DFT results

[DFT-r2SCAN] (100)-oriented AsBaFe2P surface (I4mm), 7.7 Å thick film (remark: doubtful): work function = 3.79 eV
[vdW-DF-cx] CuMgZn (Imma), Cd_Mg, doped with 25% cadmium: DOS near E_F (about ±0.4 eV) = 0.229 states/eV per atom